DFT results

- rhombohedral Hf$_{3}$O$_{13}$Pb$_{4}$Te in R3m, rhombohedral: HSE06 electronic permittivity 4.81, lowest optical vibration at Γ -51 cm⁻¹, highest vibration at Γ, with the longitudinal shift 820 cm⁻¹
- trigonal ordered Rb$_{0.5}$Na$_{2.5}$As in P3m1, trigonal: r2SCAN+rVV10 magnetic moment 0.00 μB per atom
- orthorhombic HfNb$_{2}$Re in Immm, orthorhombic, (103)-oriented surface: r2SCAN work function 3.57 eV
- monoclinic As$_{4}$S$_{3}$Sc$_{8}$ in C2/m, monoclinic: r2SCAN density 4.15 g/cm³, energy above competing phases 39 meV/atom, cohesive energy 5.18 eV/atom, states at Fermi level 0.47 per eV per atom